## ZrTa2C2 [Immm]
r²SCAN+rVV10 results
shear modulus μ: 145 GPa
Young's modulus of elasticity: 358 GPa

## Ag2HgSiTe3Se [Cm]
r²SCAN+rVV10 results
shear modulus μ: 11 GPa
Young's modulus of elasticity: 31 GPa

## Li2LaCu4 [I4/mmm]
r2SCAN meta-GGA results
shear modulus μ: 23 GPa
Young's modulus of elasticity: 62 GPa

## PtBiSb [P213]
DFT (PBEsol) results
shear modulus μ: 43 GPa
Young's modulus of elasticity: 113 GPa